DFT results

We ran RPBE on F at the Σ3(111)[1-10] coherent twin boundary in fcc Ir (number of solute atoms per unit GB area = 1.3 nm⁻²) (remark: the same calculation in r2SCAN missed its lab check) and found that its min. E_seg, E(most stable segregation site) − E(most stable site in bulk Ir) is -0.27 eV.